At the PET-MAD-S 1.6 (machine-learned potential) level, the scandium indium nitride Sc5InN6 in P4/mmm, tetragonal shows a bulk modulus B of 195 GPa.
At the PBE+U level, the nickel vanadium niobium oxide NiVNb2O8 in Cm, monoclinic shows a largest on-site spin moment of 1.780 μ_B.